Nb2O5 [P21/m], sheet, 1 layer by PBE+D3(BJ) → mean electron mass 0.74 m_e
WSSe [P-3m1], sheet, 2 layers by optB88-vdW → mean electron mass 0.61 m_e
MgZn3Te4 [P-43m] by PBE → mean electron mass 0.10 m_e
Sn2Si3Ge5C10 [C2] by r2SCAN → mean electron mass 0.35 m_e
ordered Mg₀.₂₅Zn₀.₁₂₅Cd₀.₆₂₅O [Cm, monoclinic] by r²SCAN+rVV10 → mean electron mass 0.18 m_e
Al3 As1 In3 P5 [Cm, monoclinic] by PBEsol+D3(BJ) → mean electron mass 0.15 m_e
Ge1 N8 Si4 Zr1 [I4̄, tetragonal] by RPBE → mean electron mass 0.48 m_e
1T-SnSe₂ [P3̄m1, trigonal], freestanding sheet, 1-layer-thick film by PBE+D3 → mean electron mass 0.33 m_e